Computed values

Formula & Space group & Case & Method & Remark & Result \\
\hline
oxygen vacancy in amorphous InGaZnO₄ & - & averaged over samples & HISS + transition-state theory with r²SCAN prefactors & a learned potential made the glass; not checked against measurements & log10 of the defect's diffusivity in cm²/s (charge +2, at 100 °C) -22.2; log10 of the defect's diffusivity in cm²/s (charge +2, at 200 °C) -17.8; log10 of the defect's diffusivity in cm²/s (charge +2, at 300 °C) -14.9; log10 of the defect's diffusivity in cm²/s (charge +2, at 400 °C) -12.9 \\
bare TiN(100) & - & surface Ti atom (bonded to 5 N, and to C of the adsorbate; level with the adsorbate-free surface's top heavy atom; one of 2 alike) beside intact adsorbed hexafluorobutadiene, coverage 0.86 per nm² & r²SCAN+rVV10 & partly dissociated, with a bond stretched by over 18%; at best metastable, as a reacted form is lower & shortest bond length Ti-N 2.10 Å; longest bond length Ti-N 2.14 Å; bond length Ti-C (to the adsorbate) 2.26 Å \\
wet-etch step in which aqueous HF₂⁻ breaks the Nb-O bond of the Nb₂O₅ cluster model NbO(OH)₂-ONbO(OH)₂ & - & pathway with the entering group first bound to the metal, at 1 M etchant with 3 more explicit waters & r²SCAN-D4/SMD//B3LYP-D4 & this method missed its lab check; in ωB97M-V/SMD it lies below a neighboring minimum, so is no barrier from that side; includes the metal's uptake of water; the metal may hold too few waters; forms with a further bridge, which can be much lower, were left out & Gibbs energy of the first transition state relative to the separated reactants (Nb-F forms and H transfer, 25 °C) -21.5 kJ/mol \\
gaseous CoO⁻ & - & quintet, anion of: cobalt monoxide & ωB97X-D3(BJ) & a ground state's spin is unsure & Co-O distance 1.666 Å \\
first intermediate in the aqueous cleavage of the B-N bond of B(OH)2-NHBH2 (a cluster model of boron nitride) by acid hydrolysis with H3O⁺ & - & 3 further explicit waters, etchant at 1 mol/L, associative path; at this point: adduct & B3LYP-D4/C-PCM & - & B-N distance (bond to the leaving group) 1.500 Å \\
gas-phase reaction AsH2(vinyl) → AsH2 + vinyl & - & - & r²SCAN-D4//PBE0-D3(BJ) & not checked against measurements & bond dissociation enthalpy at 298 K 276.8 kJ/mol \\
Pca2_1 Hf₀.₅Zr₀.₅O₂:(Gd,Sc) with 6.25% Gd and 6.25% Sc on the cation sublattice and 3.12% charge-compensating V_O on the O sublattice & - & zero stress, single Hf₁₄Zr₁₄Gd₂Sc₂O₆₂ SQS, homogeneous polarization switching via the tetragonal phase & HSE06 on r²SCAN+rVV10 geometries & not checked against measurements; the polar phase is strongly distorted; the tetragonal structure is distorted; the reversed state isn't stable & barrier to reach the tetragonal phase 25.5 meV per formula unit \\
interstitial H atom in the vicinity of the a-Al₂O₃/a-In₃GaZn₂O₈ interface & - & z = 0.5 Å into a-In₃GaZn₂O₈ (z = 0 at interface 1), nearest bonded atoms 1 O at q = +1, 1 Ga and 1 Zn at q = -1 & r2SCAN & one site in one model; the same calculation in HSE06 missed its lab check & effective correlation energy U (charge 0) -3.47 eV \\
NiO (bulk) & Fm-3m & etch reaction NiO(s) + 2 CH3OH(g) → Ni(OCH3)2(g) + H2O(g) & RPBE//r²SCAN+rVV10 & only r2SCAN+rVV10 has a lab check's verdict & overall reaction energy per atom removed 0.89 eV \\
oxygen vacancy near the a-HfO₂/a-InGa₃Zn₂O₈ interface & - & mixed Ga/Hf coordination (2 Ga, 1 Hf), 1.4 Å inside a-InGa₃Zn₂O₈ from interface 1 & r2SCAN & one site in one model; one charge is only metastable; the glass itself may hold the carrier; includes a wider rearrangement of the stack; not converged with the cell's size; a lower structure may be missing; the same calculation in HSE06 missed its lab check & transition level above valence band of amorphous InGa3Zn2O8 (+2/0) 2.34 eV \\
the gas-phase dissociative electron attachment e⁻ + BFI → BI⁻ + F & - & - & CCSD(T)//ωB97X-D3(BJ) & not checked against measurements & thermochemical threshold energy at 0 K 4.95 eV \\
oxygen interstitial defect in amorphous In-Ga-Zn oxide of metal composition In:Ga:Zn = 1:4:1 & - & at a site where it rests at charge 0 as a peroxide ion, with O bonded to Ga at 1.92 Å, Ga at 1.95 Å, and O bonded to Zn at 2.07 Å, In at 2.25 Å, Fermi level at the conduction band minimum, against ½O2 & r2SCAN & a learned potential made the glass; not checked against measurements, and a related check on crystals missed; one site in one model & formation energy (charge 0) 0.49 eV; formation energy (charge -2) -1.88 eV \\
amorphous indium-gallium oxide (1:2 In:Ga) & - & O atom (bonded to 3 Ga; 3.70 Å from the defect) at interstitial H (charge -1; as a hydroxyl; nearest metals Ga at 2.4 Å, In at 2.5 Å, In at 2.8 Å, Ga at 2.9 Å and Ga at 3.0 Å) & r2SCAN & such values missed their lab check; a learned potential made the glass; it may ionize in a larger cell; metals trap two of the electrons, and in HSE06 such forms are almost never as stable as charge +1 & quadrupole coupling C_Q of ¹⁷O 6.28 MHz; field-gradient asymmetry η 0.26 \\
clean (0001) facet of Ru & - & (1-ethyl-1,4-cyclohexadiene)(ethylbenzene)ruthenium adsorbed on a full inhibitor layer of acetic acid (bound by AcOH → C2H3O2* + ½ H2; 7.6 per nm²), 1.57 nm² periodic slab, gas held at 10 Pa & transition-state theory on rev-vdW-DF2//r²SCAN+rVV10 & not checked against measurements; with estimated vibrations & log10 of the equilibrium fractional coverage by the intact molecule, ignoring reactions (250 °C) -11.7 \\
the gas-phase dissociation CMe2⁻ → CMe⁻ + CH3 & - & - & ωB97M-V//ωB97X-D3(BJ) & not checked against measurements & dissociation energy at 0 K 3.31 eV \\
amorphous In-Ga-Zn oxide (In:Ga:Zn = 4:2:3) & - & 12 non-hydroxyl O atoms (those within 4 Å of the defect) at interstitial H (charge +1; as a hydroxyl; nearest metals Zn at 2.2 Å, Zn at 2.6 Å, In at 2.6 Å, In at 2.7 Å and In at 2.8 Å) & r2SCAN & not checked against measurements; a learned potential made the glass; without the cell's charged background, about 0.2 eV higher per unit of positive charge & mean initial-state O 1s binding-energy shift (relative to the same atoms without the defect) 0.11 eV \\
interstitial Ni inside the layer in free-standing monolayer InSe & - & - & HSE06 & not checked against measurements & binding energy of the free neutral atom to the sheet (positive if bound) 2.44 eV \\
polar orthorhombic ZrO₂ (space group Pca2_1) with 12.5% of the cations replaced by Y and 6.25% of the anions replaced by F & - & stress-free, one Zr₂₈Y₄O₆₀F₄ SQS, monodomain, 1 = long axis, 3 = polarization direction with fluorite as the nonpolar reference & r2SCAN & not checked against measurements & piezoelectric constant d33 -1.7 pm/V; piezoelectric constant d31 -3.0 pm/V; piezoelectric constant d32 -2.4 pm/V; piezoelectric constant d15 -3.0 pm/V; piezoelectric constant d24 8.3 pm/V; piezoelectric constant d33,f of a clamped film (along c) -3.33 pm/V \\
O vacancy with added N near the amorphous SiO₂/amorphous InGaZnO₄ interface & - & a-InGaZnO₄ side of interface 1, d = 3.3 Å & HSE06 & one site in one model; the passivant doesn't stay bonded at the defect; its depth differs with its charge; this method missed its lab check & isotropic N-14 hyperfine coupling of the atom with the most spin (charge state +4) 41.0 MHz \\
Si-H bond cleavage in Si(GeH₃)F₂-H (a cluster model of SiGe) by F⁻ in aqueous solution & - & with 3 extra explicit water molecules and 1 M etchant, via an associative route other than the lowest route identified & PBE0-D3(BJ)/SMD//B3LYP-D4 & this method missed its lab check; rough, as a constrained structure stands in for a saddle & Gibbs energy barrier at 25 °C (largest rise from the reactants or any minimum reached first) 80.2 kJ/mol \\
non-resonant production of the Ge⁺/H⁻ ion pair by electron impact on gaseous GeH & - & - & r²SCAN-D4//ωB97X-D3(BJ) & not checked against measurements & thermochemical threshold energy at 0 K 10.08 eV \\
ZnF₂ (110) surface & - & ligand transfer F* + Si(CH3)4 → CH3* + SiF(CH3)3, which hands CH3 to a top Zn atom (originally bonded to 5 F), 1.65 nm² supercell & transition-state theory on HSE06-D3(BJ)//r²SCAN+rVV10 & r2SCAN+rVV10 missed its lab check on barriers & log10 of the rate constant of crossing the barrier in s⁻¹ (from the adsorbed state, 150 °C) -9.0; log10 of the rate constant of crossing the barrier in s⁻¹ (from the adsorbed state, 250 °C) -4.8; log10 of the rate constant of crossing the barrier in s⁻¹ (from the adsorbed state, 350 °C) -1.9 \\
regular O atom near the interface of HfO2/SiO2 on Si(001) & - & 1.0 Å into the amorphous SiO2 from interface 1, the upper (001) face of Si against SiO2, total charge +1, reaction: H in a bond of the channel → H on the interface's O & HSE06 & one path at one site in one model; the reactants have a lower arrangement; not checked against measurements & forward barrier 1.27 eV; reaction energy (final less initial state) 0.02 eV \\
cobalt at the Σ5 [001](210) symmetrical tilt grain boundary in fcc copper & - & substitutional solute on the Cu site, 7.0 atoms nm⁻² & r²SCAN + Landauer transport & this method missed its lab check on pure metals' clean boundaries; the solute hardly binds there; the solute's site lies off the boundary plane; the functionals differ widely on the added resistance; what a magnetic solute adds depends strongly on the functional & specific resistance of one spin channel alone (spin up) 0.318 fΩ m²; specific resistance of one spin channel alone (spin down) 0.827 fΩ m² \\